First-principles data

- YPt2Ge (Pnma): r2SCAN meta-GGA shear modulus 52 GPa, Young's modulus 139 GPa
- Pd3P (Pnma): DFT (PBEsol) shear modulus 39 GPa, Young's modulus 110 GPa
- Ca₂SF₂ (P3̄m1): r2SCAN meta-GGA shear modulus 43 GPa, Young's modulus 108 GPa
- V₃Fe₂CuO₁₂ (P1̄): r2SCAN+U shear modulus 40 GPa, Young's modulus 106 GPa
- Ir₃Y₂Si (R3̄m): r2SCAN meta-GGA shear modulus 76 GPa, Young's modulus 201 GPa
- InSbSe (Pnma): r2SCAN meta-GGA shear modulus 16 GPa, Young's modulus 39 GPa
- Sn₃Bi₂Te₂S₄ (R3̄m): r2SCAN+rVV10 shear modulus 23 GPa, Young's modulus 58 GPa
- LiNi2O4 (Imma): r2SCAN+U shear modulus 68 GPa, Young's modulus 177 GPa
- VZr₁₁O₂₄ (P1): r2SCAN meta-GGA shear modulus 87 GPa, Young's modulus 229 GPa
- Ti₂ScN₃ (Immm): r2SCAN meta-GGA shear modulus 191 GPa, Young's modulus 463 GPa
- YCuSb2 (P4/nmm): DFT (PBEsol) shear modulus 35 GPa, Young's modulus 91 GPa
- Cu₂TeSe₃ (Cc): r2SCAN+rVV10 shear modulus 19 GPa, Young's modulus 50 GPa
- antiperovskite InLa₃C: r2SCAN meta-GGA shear modulus 39 GPa, Young's modulus 96 GPa
- TaLaN₃ (C2/m): r2SCAN meta-GGA shear modulus 62 GPa, Young's modulus 162 GPa
- Ho₃AsS₂ (Immm): r2SCAN meta-GGA shear modulus 59 GPa, Young's modulus 147 GPa
- beta-arsenic telluride: r2SCAN+D4 shear modulus 21 GPa, Young's modulus 51 GPa
- Ti₄ScN₅ (I4/m): r2SCAN meta-GGA shear modulus 193 GPa, Young's modulus 470 GPa
- W₂GaNaO₈ (P2/c): r2SCAN+U shear modulus 51 GPa, Young's modulus 132 GPa
- VNb₃S₆ (P6₃22): r2SCAN meta-GGA shear modulus 75 GPa, Young's modulus 180 GPa
- In₂Fe₂Bi₂O₉ (Pbam): r2SCAN+U shear modulus 31 GPa, Young's modulus 81 GPa
- double perovskite calcium magnesium tungstate: r2SCAN+rVV10 shear modulus 89 GPa, Young's modulus 224 GPa
- LuVO3 (Pnma): r2SCAN meta-GGA shear modulus 95 GPa, Young's modulus 246 GPa
- Ca₂BaSi₃O₉ (P1̄): r2SCAN meta-GGA shear modulus 44 GPa, Young's modulus 113 GPa
- CuK₂As (Cmcm): r2SCAN+rVV10 shear modulus 12 GPa, Young's modulus 31 GPa